Calculated properties

(001)-oriented monoclinic P21/c ZrO2 between two O-ended RuO2(100) electrodes, short-circuited, 8 cation planes thick, clamped to the polar phase's lattice, twofold axis a along the polar phase's long axis, rutile RuO2 strained to fit the film, abrupt single-domain model, at the wider of its two interfaces / r2SCAN+rVV10 (remark: not checked against measurements; an electrode reconstructed; the film reconstructed here) / areal density of Zr(film)–Ru(electrode) contacts: 13.8 per nm² / smallest interatomic separation between film-side Zr and electrode-side Ru: 2.79 angstrom / mean interfacial bond length between film Zr and electrode Ru: 3.34 angstrom